diamond cubic silicon, Al<sub>Si</sub> center; hybrid DFT (HSE06); d<sub>NN</sub>(Al–Si) at q = 0 2.40 Å; off-center displacement of Al (charge state 0) 0.01 Å